{"compound": "WC", "space_group": "P-6m2, No. 187", "system": "N at a vacancy trap on the W sublattice", "method": "r2SCAN+rVV10 on rescaled r2SCAN geometries", "remark": "not checked against measurements", "log₁₀(N_vac/N_host) for a trapped N fraction of 0.5 at T = 100 °C": -63.4, "log₁₀(N_vac/N_host) for a trapped N fraction of 0.5 at T = 400 °C": -35.7, "log₁₀(N_vac/N_host) for a trapped N fraction of 0.5 at T = 800 °C": -22.8}
{"compound": "MgZnSe2", "space_group": "P-4m2, No. 115", "system": "Se-site Sn (Sn_Se), ordered phase of the alloy", "method": "DD-RSH-CAM", "remark": "this charge state isn't settled", "nearest-neighbor Sn-Se distance (charge state +4) [Å]": 2.73, "magnitude of the Sn displacement from its lattice site for defect charge +4 [Å]": 1.84, "nearest-neighbor Sn-Se distance (charge state +3) [Å]": 2.73, "magnitude of the Sn displacement from its lattice site for defect charge +3 [Å]": 1.44, "nearest-neighbor Sn-Zn distance (charge state +2) [Å]": 2.68, "magnitude of the Sn displacement from its lattice site for defect charge +2 [Å]": 1.28}
{"compound": "cleavage of hydrogen from surface-bound CH3NH, with CH3N and H both staying adsorbed, on NiAl(100) terminated by aluminum", "method": "harmonic transition-state theory on r2SCAN+rVV10//rev-vdW-DF2", "remark": "the same calculation in rev-vdW-DF2 missed its lab check on barriers", "decadic logarithm of the forward rate coefficient in s⁻¹ at 200 °C": 1.7, "decadic logarithm of the forward rate coefficient in s⁻¹ at 300 °C": 3.8, "decadic logarithm of the forward rate coefficient in s⁻¹ at 400 °C": 5.3, "log10 of the backward rate constant in site⁻¹ s⁻¹ at 300 °C and unit coverages": 5.6}
{"compound": "aqueous oxidation of the Si-Si bond of SiH(OSiH3)2-SiH3 (a cluster model of silicon's native oxide) by ClO⁻", "system": "with 3 extra water molecules treated explicitly, 1 mol L⁻¹ etchant, oxidation via a multistep mechanism", "method": "ωB97M-V/C-PCM//B3LYP-D4", "remark": "this method missed its lab check", "G(reactant complex) − G(separated reactants) at 25 °C [kJ mol⁻¹]": 31.0, "Gibbs free energy of the first transition state (Si-O bond formation) relative to the separated reactants at 25 °C [kJ mol⁻¹]": 33.0, "free energy ΔG of the reaction intermediate referenced to infinitely separated reactants (adduct, 25 °C) [kJ mol⁻¹]": 14.8, "Gibbs energy of the second transition state relative to the separated reactants (Si-O forms, Si-Si breaks and O-Cl breaks, 25 °C) [kJ/mol]": 29.9, "ΔGPC relative to isolated reactants (T = 25 °C) [kJ mol⁻¹]": -505.5}
{"compound": "amorphous InGaZnO4 of low density (5.24 g/cm³)", "system": "Ga atom (with a share of the trapped electrons; neighbours O at 1.88, 1.89 and 1.93 Å; nearest metal Ga at 2.56 Å; 1.48 Å from the defect) at an O vacancy with one H 2.8 Å away (charge -1; as H on metal; the missing O was bonded to 2 Ga and 2 Zn; the metals nearest to the vacant site are Ga at 1.5 Å, Ga at 1.6 Å, Zn at 2.5 Å, Zn at 2.8 Å and Ga at 3.6 Å)", "method": "LAK on r2SCAN geometries", "remark": "such values missed their lab check; a learned potential made the glass; metals trap two of the electrons, and in HSE06 such forms are almost never as stable as charge +1", "quadrupole interaction constant C_Q of the ⁷¹Ga nucleus [MHz]": 22.1, "asymmetry parameter of the nuclear quadrupole interaction": 0.85}
{"compound": "AlSb", "space_group": "F-43m", "system": "Cd on Al's site at the Al core of the 90° Shockley partial, Burgers vector 1/6⟨112⟩, line along ⟨110⟩, glide plane (111), core structure: glide set, with the double-period reconstruction, one defect per 17.5 Å of line", "method": "r²SCAN", "nearest-neighbour distance of Cd in the bulk, charge state -1 [Å]": 2.77, "net charge on the cadmium atom from Löwdin population analysis, for the bulk defect with total charge -1 [e]": 1.20}
{"compound": "α-Al2O3", "space_group": "R-3c", "system": "Au on Al's site, charge -1, spin 1/2, about C1 symmetry, nucleus: O with 3 Al at 1.82 to 1.95 Å and 1 Au at 2.28 Å, 2.28 Å from the atom with the most spin", "method": "r2SCAN on HSE06 geometries", "remark": "in a test radical the isotropic part was over 25% off the all-electron value", "isotropic hyperfine interaction with the oxygen-17 nucleus [MHz]": -51.8, "uniaxial hyperfine constant b of the oxygen-17 nucleus (A∥ = a + 2b) [MHz]": -17.3}
{"compound": "NiSi2", "space_group": "Fm-3m, No. 225", "system": "tungsten atoms randomly occupying nickel lattice sites, 2.9 defects per 100 lattice sites, i.e. 9% of the Ni sublattice, static lattice, directionally averaged", "method": "PBEsol + Kubo-Greenwood", "residual (zero-temperature) resistivity [μΩ·cm]": 64.3, "ρ_res/c (c = defect concentration) [μΩ cm per % of sites]": 22}
{"compound": "amorphous In-Ga-Zn-O (In:Ga:Zn = 3:1:1)", "system": "O atom (bonded to 1 In, 1 Ga and 1 Zn; 3.50 Å from the defect) at an O vacancy holding one H (charge -1; as H on metal; the missing O was bonded to 2 In and 2 Zn; nearest metals Zn at 1.7 Å, Zn at 1.9 Å, In at 2.4 Å, Zn at 2.5 Å and Ga at 3.2 Å)", "method": "HSE06 on r2SCAN geometries", "remark": "such values missed their lab check; a learned potential made the glass; it may ionize in a larger cell; metals trap two of the electrons, and in HSE06 such forms are almost never as stable as charge +1; includes a lasting rearrangement of the glass", "C_Q(¹⁷O) [MHz]": 4.86}
{"compound": "ZrF4* + AlH3* → AlH3F* + ZrF3* over Al-terminated ZrAl3(110) in the D0_23 structure", "method": "harmonic transition-state theory on optB88-vdW//rev-vdW-DF2", "remark": "the same calculation in rev-vdW-DF2 missed its lab check on barriers", "log10 of the forward reaction rate per site in s⁻¹ at unit coverages and 200 °C": -0.3, "log10 of the forward reaction rate per site in s⁻¹ at unit coverages and 300 °C": 2.1, "log10 of the forward reaction rate per site in s⁻¹ at unit coverages and 400 °C": 3.8, "log10 of the backward rate constant in site⁻¹ s⁻¹ at 300 °C and unit coverages": 9.8}
{"compound": "gaseous Ti(MeCp)H2", "system": "name: dihydrido(methylcyclopentadienyl)titanium", "method": "ωB97M-V//ωB97X-D3(BJ)", "remark": "not checked against measurements", "adiabatic ionization energy (rearranged cation) [eV]": 6.31}
{"compound": "non-crystalline In-Ga oxide of metal composition In:Ga = 1:2", "system": "In atom (bonded to 6 O; 3.28 Å from the defect) at interstitial H (charge -1; as a hydroxyl; nearest metals Ga at 2.4 Å, Ga at 2.5 Å, Ga at 2.7 Å, Ga at 2.8 Å and In at 3.2 Å)", "method": "HSE06 on r2SCAN geometries", "remark": "such values missed their lab check, which had only other elements; a learned potential made the glass; it may ionize in a larger cell; metals trap two of the electrons, and in HSE06 such forms are almost never as stable as charge +1", "quadrupole coupling constant C_Q of ¹¹⁵In [MHz]": -283}
{"compound": "monoclinic ZrO2", "space_group": "P21/c", "system": "C on O's site next to Ti on Zr's site, charge +1, spin 1/2, on the O site with 3 Zr at a mean 2.09 Å, about C1 symmetry, nucleus: O with 1 C at 1.37 Å, 1 Ti at 2.06 Å and 2 Zr at 2.38 to 2.61 Å, 1.37 Å from the atom with the most spin", "method": "DD-PBE0 on HSE06 geometries", "remark": "this charge is never the stable one", "isotropic hyperfine interaction with the oxygen-17 nucleus [MHz]": -14.0, "uniaxial hyperfine constant b of the oxygen-17 nucleus (A∥ = a + 2b) [MHz]": -19.4, "quadrupolar coupling constant χ of oxygen-17 [MHz]": -6.58, "net spin within the atom's Voronoi cell [electrons]": 0.118}
{"compound": "bilayer MoSSe along the AbA BcB → AbA CaC sliding path (bottom layer Se-Mo-S, top layer S-Mo-Se, read upward)", "system": "-4% equibiaxial strain, bottom-up stacking notation, uppercase anions", "method": "LDA", "remark": "not checked against measurements; the LDA lacks long-range dispersion", "Eb [meV Å⁻²]": 12.65}
{"compound": "the aqueous cleavage of the Sn-O bond of Sn(OH)3-OSn(OH)3 (a cluster model of SnO2) by water (helped by NH3)", "system": "3 further explicit waters, etchant at 1 mol/L, hydrolysis", "method": "ωB97M-V/SMD//B3LYP-D4", "remark": "this method missed its lab check; the change with temperature is unreliable; the metal has fewer neighbors than in many solids, so may react far more easily than its film; the metal may hold too few waters; ωB97M-V's barriers on metals are below measured ones; forms with a further bridge, which can be much lower, were left out", "activation free energy at 80 °C (largest rise from the reactants or any earlier minimum) [kJ mol⁻¹]": 47.5, "log10(k_Eyring/s⁻¹) per bond at 80 °C with 1 mol/L etchant": 5.8}
{"compound": "alpha-NbO2", "space_group": "I41/a, No. 88", "system": "N interstitial (N_i), optimal growth conditions for doping, N at -1.32 eV on a chemical-potential scale where the pure element is 0", "method": "r2SCAN with HSE06 band edges", "remark": "a lower state may be missing; not checked against measurements", "formation energy in the -3 charge state with the Fermi level at the valence band maximum [eV]": 5.92}